Calculated properties

Task: estimate the phonons at Γ and the response to a field (r2SCAN+rVV10) result for TlScSe2 (P63/mmc) (temperature: 300, bands: hse06, carriers: electrons, doping: 19).
Answer: static permittivity, as AMSET was given it 24.9 and polar phonon's effective energy 23 meV